First-principles data

Pt3Sn4 in C2/m, monoclinic; GGA-PBEsol (remark: without LO-TO splitting); highest-frequency Γ mode without LO–TO splitting 201 cm⁻¹
Zr2Nb in P4/nmm, tetragonal, neutral v_Zr (13-fold site), 24-atom supercell; r²SCAN; average DOS within approximately ±0.4 eV of the Fermi level 1.341 states/eV per atom